## beta-Y₂NCl₃
PBEsol results
hole conductivity effective mass (directional harmonic mean): 2.410 m_e